Calculated properties

Task: estimate the PBEsol result for the band of the Hf-O stretch of O bonded to C and Hf (mixed with the bend of OH bonded to Hf and Si; one mode per cell) at the reacting site after the step O-HfCl3* + MeOH → O-HfCl2(OMe)* + HCl (earlier: HfCl4 binds at O-H and loses Cl as HCl) on α-cristobalite SiO2(101) with a single-silanol density of 4.9 nm⁻² (1.6 nm² cell) (remark: not checked against measurements; the product may have lower forms; less sure, as it couples to atoms that were held; rough, from few k-points).
Answer: infrared band strength per cell, summed over the two in-plane axes 95 km/mol

Q: What does PBEsol give for the band of the C-H stretch of CH bonded to two C and Ru (4 modes per cell) at the reacting site after the step N-H* + Ru(EtCp)(dmpd) → N-Ru(EtCp)* + Hdmpd (dmpd = 2,4-dimethylpentadienyl) on β-Si3N4(0001) surface terminated with 6.0 NH2 and 6.0 NH per nm² (1.5 nm² cell) (remark: not checked against measurements; the product may have lower forms)?
A: The integrated IR absorption intensity per cell, polarised along the surface normal is 2.4 km/mol.

Task: estimate the PBEsol result for the band of the bend of OH bonded to two Al (the 3rd highest in wavenumber of 3 such; one mode per cell) at the reacting site before the step O-H* + HfBr4 → O-HfBr3* + HBr on hydroxyl-covered (0001) face of alpha-Al2O3 with 15.3 bridged OH groups/nm² (1.4 nm² cell) (remark: not checked against measurements; less sure, as it couples to atoms that were held; rough, from few k-points).
Answer: infrared band strength per cell, summed over the two in-plane axes 680 km/mol

Task: estimate the r²SCAN+rVV10 result for the band of the antisymmetric C-H stretch of CH3 bonded to C (mixed with the antisymmetric C-H stretch of CH2 bonded to C and Zn; 3 modes per cell) at the reacting site after the step O-H* + ZnEt2 → O-ZnEt* + C2H6 on amorphous InGaZnO4 with 6.9 OH per nm² (1.2 nm² cell) (remark: not checked against measurements; one small patch, and a learned potential made the glass; noisy force constants; the product may have lower forms).
Answer: integrated IR absorption intensity per cell, polarised along the surface normal 35 km/mol

Task: estimate the r²SCAN+rVV10 result for the band of the symmetric C-H stretch of CH3 bonded to N (one mode per cell) at the reacting site after the step NMe2* → NMe* + CH3* (earlier: NMe2 is adsorbed alone) on bare Ru(0001) (1.0 nm² cell) (remark: not checked against measurements; the product may have lower forms).
Answer: integrated IR absorption intensity per cell, polarised along the surface normal 13 km/mol

Q: What does rev-vdW-DF2 give for the band of the umbrella of CH3 bonded to N (6 modes per cell) at the reacting site after the step O-H* + Hf(NMe2)4 → O-Hf(NMe2)3* + HNMe2 on Ge(100)-(2×1), with one OH and one H on each dimer, and every OH on the same side of the row (1.3 nm² cell) (remark: not checked against measurements; the product may have lower forms)?
A: The integrated IR absorption intensity per cell, polarised along the surface normal is 1.8 km/mol.

Q: What does r²SCAN+rVV10 give for the band of the Hf-O stretch of O bonded to Hf and Si (the higher in wavenumber of 2 such; one mode per cell) at the reacting site after the step O-H* + SiH3(NSi2H6) → O-SiH3* + disilazane on hydroxylated monoclinic HfO2(-111), with 2.3 terminal OH and 2.3 bridging OH per nm² (1.3 nm² cell) (remark: not checked against measurements; the product may have lower forms)?
A: The integrated IR absorption intensity per cell, polarised along the surface normal is 17 km/mol.

Q: What does rev-vdW-DF2 give for the band of the Mo-O stretch of O bonded to C and three Mo (mixed with the skeletal bend at Mo bonded to 10 Mo and O; the lower in wavenumber of 2 such; one mode per cell) at the reacting site before the step OMe* + H* → MeOH (earlier: MeOH dissociates at a bond to H) on bare Mo(110) surface (1.1 nm² cell) (remark: not checked against measurements)?
A: The integrated IR absorption intensity per cell, polarised along the surface normal is 0.1 km/mol.

Q: What does rev-vdW-DF2 give for the band of the antisymmetric deformation of SiH3 bonded to Si (2 modes per cell) at the reacting site after the step SiH3CH3(g) → SiH3* + CH3* (at the two atoms of one dimer (bare Si and bare Si)) on (001) face of silicon (2×1 structure, rest of the surface covered with H) (2.4 nm² cell) (remark: not checked against measurements; the product may have lower forms)?
A: The integrated IR absorption intensity per cell, polarised along the surface normal is 2.3 km/mol.

Q: What does PBEsol give for the band of the Ir-H stretch of IrH bonded to 9 Ir (one mode per cell) at the reacting site after the step OH* → O* + H* (earlier: OH is adsorbed alone) on bare Ir(111) surface (1.0 nm² cell) (remark: not checked against measurements; the product may have lower forms)?
A: The integrated IR absorption intensity per cell, polarised along the surface normal is 0.0 km/mol.

Q: What does PBEsol give for the band of the scissor of NH2 bonded to Al (the higher in wavenumber of 2 such; 2 modes per cell) at the reacting site after the step N-H* + N-Hf(NH2)3* → (N)2Hf(NH2)2* + NH3 (earlier: HfCl4 binds at N-H and loses Cl as HCl, then NH3 replaces the grafted group's Cl with NH2, releasing HCl (three times)) on AlN(10-10) with NH2 and H coadsorbed one per site on all first-layer Al and N atoms respectively (0.9 nm² cell) (remark: not checked against measurements; the product may have lower forms; rough, from few k-points)?
A: The infrared band strength per cell, summed over the two in-plane axes is 6.4 km/mol.